Calculated properties

Mg2 Mn1 N4 P1 [Fmm2] | optB86b-vdW | largest local magnetic moment (spin contribution) 3.352 μ_B
MgMnF6 [Fm-3m], spins up-up-down-down | HSE12 | largest local magnetic moment (spin contribution) 2.521 μ_B
Na2Li2MoO4 [C2/m] | HISS | largest local magnetic moment (spin contribution) 1.297 μ_B
F5 Ni1 Rb2 [P4/mmm], AFM stacking of FM (100) layers | DFT-r2SCAN | largest local magnetic moment (spin contribution) 0.933 μ_B | total energy relative to the FM-initialised calculation -0.12 meV per Ni atom
Ni2 O7 V2 [C2/c], using the Zn2V2O7 cell parameters | DFT-r2SCAN | largest local magnetic moment (spin contribution) 1.645 μ_B
Mg1 Mn1 O6 Pb1 Zn1 [R3] | DFT-PBEsol | largest local magnetic moment (spin contribution) 2.671 μ_B
Ag1 Br6 Mn1 Sn1 Tl1 [R3] | DSH | largest local magnetic moment (spin contribution) 4.676 μ_B | median energy of optical excitations 7.833 eV
Ba1 Ca1 In1 O6 Ru1 [F-43m] | DFT-PBEsol (remark: not the ground state) | largest local magnetic moment (spin contribution) 1.625 μ_B